First-principles data

| formula | system | method | remark | d(O–Si) [Å] | O(surface)-Sb(adsorbate) bond distance [Å] |
|---|---|---|---|---|---|
| (101)-oriented α-cristobalite SiO2 with a single-silanol surface concentration of 4.9 × 10¹⁴ cm⁻² | surface O atom (bonded to Si, and to Sb of the adsorbate; 0.3 Å below the adsorbate-free surface's top heavy atom) beside the adsorbed product of the step O-Sb(OEt)2* + H2S → O-Sb(OEt)(SH)* + EtOH (earlier: Sb(OEt)3 binds at O-H and loses OEt as EtOH), coverage = 0.61/nm2 | r²SCAN+rVV10 | the product may have lower forms | 1.61 | 1.95 |